Computed values

Crystal  Case  Theory  Remark  Shortest bond from adsorbate F to surface Al [Å]  Shortest bond from adsorbate B to surface N [Å]  Largest change in B-F bond length on adsorption [Å]
adsorbed BF3 on clean AlN(10-10)  molecularly adsorbed at 1.08 per nm²  r2SCAN+rVV10  at best metastable, as a reacted form is lower in r2SCAN+rVV10; a bond of the surface opens  1.86  1.56  0.196